First-principles data

Within rev-vdW-DF2, subsurface B_i in Ru(10-11) (1.5 B atoms/nm², most stable site 2.15 to 4.3 Å deep) is found to have a z(B) − z(top atoms of clean surface) of -3.12 Å, a shortest d(B–Ru) of 2.03 Å and a B Bader charge of -0.03 e.